DFT results

V_O in a-InGaZnO4 (cooling rate 3 K/ps), simulation cell of 168 atoms, sample ID 2 / r²SCAN (remark: a learned potential made the glass; not checked against measurements) / mean relative energy of all O-site configurations, each locally relaxed only, vs. the lowest-energy structure found, charge +2: 1.69 eV / σ(E) across all O sites, charge state +2, local relaxation only: 0.84 eV
amorphous SiO2 with 4.1 OH per nm², band of the bend of OH bonded to Si (one mode per cell) at the reacting site after the step O-H* + SiPh(OMe)3 → O-SiPh(OMe)2* + MeOH, 1.5 nm² cell / rev-vdW-DF2 (remark: not checked against measurements; one small patch, and a learned potential made the glass; the product may have lower forms) / per-cell infrared absorption intensity for light polarized normal to the surface: 23 km/mol